First-principles data

r²SCAN run on Ga3BN2As2 [No. 6] finished: average DOS within approximately ±0.2 eV of the Fermi level = 0.016 states/eV per atom
PET-OMat-S (machine-learned potential) run on Mo4Pd5Pt3 [C2] finished: average volume per atom = 15.2 Å³/atom